{"compound": "Ga-Zn-O in the amorphous phase (Ga:Zn at. ratio 1:5)", "system": "Zn atom (with a share of the trapped electrons; neighbours O at 1.95, 2.01 and 2.09 Å; nearest metal Ga at 2.54 Å; 1.67 Å from the defect) at an O vacancy with one H 2.1 Å away (charge -1; as H on metal; the missing O was bonded to 1 Ga and 2 Zn; the metals nearest to the vacant site are Ga at 1.4 Å, Zn at 1.7 Å, Zn at 1.7 Å, Zn at 2.9 Å and Ga at 3.2 Å)", "method": "HSE06 on r2SCAN geometries", "remark": "such values missed their lab check; a learned potential made the glass; metals trap two of the electrons, and in HSE06 such forms are almost never as stable as charge +1", "quadrupole coupling C_Q of ⁶⁷Zn [MHz]": -16.4, "field-gradient asymmetry η": 0.81}
{"compound": "amorphous Ga-Zn oxide (Ga:Zn = 2:1)", "system": "Zn atom (bonded to 4 O; 3.35 Å from the defect) at interstitial H (charge -1; as a hydroxyl; nearest metals Ga at 2.4 Å, Zn at 2.7 Å, Ga at 2.8 Å, Ga at 3.0 Å and Ga at 3.0 Å)", "method": "r2SCAN meta-GGA", "remark": "such values missed their lab check; a learned potential made the glass; metals trap two of the electrons; the sign means little, as η is near 1", "quadrupole coupling C_Q of ⁶⁷Zn [MHz]": 16.5, "field-gradient asymmetry η": 0.93}
{"compound": "amorphous InGaZnO_x (In/Ga/Zn molar ratio 1/3/6)", "system": "Zn atom (bonded to 4 O; to 5 O without the defect; 2.76 Å from the defect) at an O vacancy (charge +2; the missing O was bonded to 1 Ga and 3 Zn; nearest metals Zn at 2.0 Å, Zn at 2.0 Å, Ga at 2.2 Å, Zn at 2.8 Å and Ga at 3.0 Å)", "method": "r2SCAN meta-GGA", "remark": "such values missed their lab check; a learned potential made the glass; includes a lasting rearrangement of the glass", "quadrupole coupling C_Q of ⁶⁷Zn [MHz]": 21.3, "field-gradient asymmetry η": 0.39}
{"compound": "amorphous Ga-Zn oxide (Ga:Zn = 1:1)", "system": "Zn atom (bonded to 4 O; 2.46 Å from the defect) at interstitial H (charge -1; as a hydroxyl; nearest metals Zn at 2.5 Å, Ga at 2.5 Å, Zn at 2.5 Å, Ga at 2.6 Å and Ga at 3.0 Å)", "method": "HSE06 on r2SCAN geometries", "remark": "such values missed their lab check; a learned potential made the glass; metals trap two of the electrons; includes a lasting rearrangement of the glass; the sign means little, as η is near 1", "quadrupole coupling C_Q of ⁶⁷Zn [MHz]": 22.6}